Simulation summary

formula	symmetry	system	method	remark	result
rhombohedral FeMnBaP₂O₈	R3	-	PBEsol+DMFT	not the ground state	largest lasting moment of a d shell in the paramagnet 4.842 μB; largest instantaneous moment of a d shell 4.857 μB
orthorhombic C₅H₅BrClN	Pca2₁	at p = 0.5 GPa	HISS	doubtful	hole mass (harmonic mean over directions) 3.698 m_e